* Ag2SnTe2 (Pm): r²SCAN+rVV10 elastic constant C46 0.4 GPa
* Ca2I3Cl (C2/m): r²SCAN+rVV10 shifted to the HSE06 gap static index of refraction (electronic only) 1.86, ε_inf 3.45, refractive index at a wavelength of 589 nm 1.90, birefringence Δn at long wavelengths 0.018, optical birefringence at 589 nm 0.021, Abbe's number 27
* V2WO8 (Cm): DFT-r2SCAN elastic constant C11 297 GPa, elastic constant C12 120 GPa, elastic constant C13 65.9 GPa, elastic constant C22 291 GPa, elastic constant C23 60.8 GPa, elastic constant C33 63.7 GPa
* monoclinic PSe (C2/m): r²SCAN+rVV10 splitting of the top two valence bands 0.83 eV